First-principles data

optB88-vdW predicts that a substitutional Fe impurity at the Si site (Fe_Si) in orthorhombic ZnSiN2 (on 1 of 8 sublattice sites) (remark: doubtful: it includes the strain energy of another functional's geometry) has a substitution energy of 4.62 eV.
r2SCAN gives a substitutional Bi impurity at the S site (Bi_S) (4-fold site) in Fe2AgS3 [Cmce] (on 1 of 12 sublattice sites) (remark: doubtful: the cells may be in different spin or electronic states, so their differences needn't come from the stated change) a substitution energy of -2.84 eV.
r2SCAN gives a substitutional Co impurity at the Ni site (Co_Ni) in Mo3Ni [Pm-3n] (on 1 of 8 sublattice sites) a substitution energy of 0.41 eV.
HSE06 gives a substitutional Al impurity at the Hg site (Al_Hg) in Ag2HgI4 [P-42m] (on 1 of 4 sublattice sites) a substitution energy of 0.02 eV.
r2SCAN gives a substitutional Au impurity at the Pt site (Au_Pt) in Nb2PtSi2 [C2/m] (on 1 of 6 sublattice sites) a substitution energy of 1.77 eV.
HSE06 gives a substitutional O impurity at the F site (O_F) in PdNF [P-1] (on 1 of 12 sublattice sites) (remark: doubtful: it includes the strain energy of another functional's geometry) a substitution energy of 2.29 eV.
LDA gives a substitutional Bi impurity at the Co site (Bi_Co) in HfCoSi [Pnma] (on 1 of 8 sublattice sites) (remark: doubtful: it includes the strain energy of another functional's geometry) a substitution energy of 4.42 eV.
rev-vdW-DF2 predicts that a substitutional In impurity at the Zr site (In_Zr) (site 1 of 2) in HfZrSe2Te2 [P3m1] (on 1 of 6 sublattice sites) (remark: doubtful: it includes the strain energy of another functional's geometry) has a substitution energy of 3.06 eV.
HSE06 predicts that a substitutional Ag impurity at the Ru site (Ag_Ru) in Ru2B3 [P6_3/mmc] (on 1 of 16 sublattice sites) has a substitution energy of 4.94 eV.
N12 gives Pb substituting for Nb in Nb3Al2C [P4132] (1 in 24) (remark: doubtful: it includes the strain energy of another functional's geometry) a substitution energy of 4.80 eV.
HSE06 predicts that a substitutional As impurity at the P site (As_P) (site 1 of 3) in W2P3 [C2/m] (on 1 of 18 sublattice sites) has a substitution energy of 0.57 eV.
PET-OMat-S (machine-learned potential) gives a substitutional Sn impurity at the As site (Sn_As) (site 3 of 3) in Y2CoNi3As4 [C222] (on 1 of 12 sublattice sites) a substitution energy of 0.94 eV.